Simulation summary

hafnium monosilicide (Cmmm, no. 65), initial space group Cmmm; AM05; average DOS within approximately ±0.4 eV of the Fermi level 0.523 states/eV per atom
Ga5AlN5P (P3m1), at 16 GPa; GGA-PBEsol; average DOS within approximately ±0.4 eV of the Fermi level 0.065 states/eV per atom